According to DFT-r2SCAN, ErSi (No. 62) has a blueshift of the highest-frequency Raman-active mode under 1% linear compression of 19.5 1/cm. At the DFT-r2SCAN level, FeGe (No. 62) shows a blueshift of the highest-frequency Raman-active mode under 1% linear compression of 16.3 1/cm.